compound & case & method & remark & activation energy barrier [eV] & energy barrier of the back reaction from the adsorbed products [eV] \\
\hline
Ta(110) with a terrace Cl coverage of 0.8 nm⁻² & etch step *TaOCl + *Cl → TaOCl2(g) (the Ta is an adatom, and takes Cl from the terrace), surface unit cell of 1.23 nm² & r2SCAN+rVV10 & not checked against measurements; a higher saddle may lie on the way & 0.84 & 0.24 \\